PBE run on TiFeO₃ in R3c finished: magnetic moment per atom = 0.80 μB/atom
r²SCAN run on ErPtBi in F-43m finished: magnetic moment per atom = 0.97 μB/atom
PBE run on GdFe₂Sb₂ in I4/mmm finished: magnetic moment per atom = 2.48 μB/atom
r²SCAN run on vanadium diselenide, two-dimensional crystal, lattice parameters set to NbSe₂ values finished: magnetic moment per atom = 0.36 μB/atom